An isolated Se solute atom in hexagonal Ti3AlC2 [P63/mmc] was studied in r2SCAN, where its ΔH_sol(Se on C site) equals 0.13 eV, its heat of solution of selenium on the carbon sublattice at the solubility limit equals 2.62 eV and its relaxation volume of Se on the C site equals 13.4 Å3.

Within PBEsol, an isolated Se solute atom in Ti5Si2C3 MAX phase is found to have a ΔH_sol(Se on C site) of 1.47 eV, a heat of solution of selenium on the carbon sublattice at the solubility limit of 3.12 eV and a relaxation volume of Se on the C site of 12.4 Å3.

A dilute Se solute in TaNb5C4 [C2/m] was studied in r2SCAN, where its ΔH_sol(Se on C site) equals 2.02 eV, its heat of solution of selenium on the carbon sublattice at the solubility limit equals 3.60 eV and its relaxation volume of Se on the C site equals 14.8 Å3.

Within r2SCAN, an isolated Se solute atom in trigonal HfZr3C2 [P-3m1] is found to have a ΔH_sol(Se on C site) of -1.76 eV, a heat of solution of selenium on the carbon sublattice at the solubility limit of 1.58 eV and a relaxation volume of Se on the C site of 10.3 Å3.